{"compound": "Zr3CuAl3Si2", "space_group": "P-62m", "system": "(10-10) surface, 5.8 Å film", "method": "HSE06 hybrid DFT", "remark": "doubtful: it includes the strain energy of another functional's geometry", "surface energy σ [J m-2]": 1.84}
{"compound": "orthorhombic perovskite ZnGeO3", "system": "(100)-oriented surface, 7.6 Å film", "method": "HSE06 hybrid DFT", "surface energy σ [J m-2]": 1.03}
{"compound": "RuPtNi2Al2", "space_group": "P4mm", "system": "(110) surface, 7.9 Å film", "method": "DFT-LDA", "remark": "doubtful: it includes the strain energy of another functional's geometry", "surface energy σ [J m-2]": 2.35}
{"compound": "BeZn4S5", "space_group": "I-4m2", "system": "(100)-oriented surface, 7.4 Å film", "method": "sX-LDA", "remark": "doubtful: it includes the strain energy of another functional's geometry", "surface energy σ [J m-2]": 0.64}
{"compound": "MgNb2Rh3", "space_group": "P4/mmm", "system": "(110)-oriented surface, 4.1 Å film", "method": "HSE06 hybrid DFT", "remark": "doubtful: it includes the strain energy of another functional's geometry", "surface energy σ [J m-2]": 1.94}
{"compound": "Sr4CaS5", "space_group": "I4/mmm", "system": "(100)-oriented surface, 4.2 Å film", "method": "BLYP", "remark": "doubtful: it includes the strain energy of another functional's geometry", "surface energy σ [J m-2]": 0.58}
{"compound": "TiFeIrGa", "space_group": "F-43m", "system": "(110)-oriented surface, 4.2 Å film", "method": "DFT (PBEsol)", "surface energy σ [J m-2]": 2.29}
{"compound": "Ti5Rh4Pt", "space_group": "P4/mmm", "system": "(110)-oriented surface, 6.1 Å film", "method": "DFT-LDA", "remark": "doubtful: it includes the strain energy of another functional's geometry", "surface energy σ [J m-2]": 2.48}
{"compound": "xenotime-type ScAsO4", "system": "(110)-oriented surface, 9.5 Å film", "method": "DFT (PBEsol)", "surface energy σ [J m-2]": 0.82}
{"compound": "ZrTi4Fe5", "space_group": "P4/mmm", "system": "(110) surface, 4.2 Å film", "method": "DFT (PBEsol)", "surface energy σ [J m-2]": 2.44}
{"compound": "CuGe2P3", "space_group": "Cc", "system": "(010) surface, 17.0 Å film", "method": "PET-OMAD-S (machine-learned potential)", "surface energy σ [J m-2]": 0.84}
{"compound": "AgPS", "space_group": "Pnma", "system": "(100) surface, 11.8 Å film", "method": "SevenNet-0 (machine-learned potential)", "surface energy σ [J m-2]": 0.15}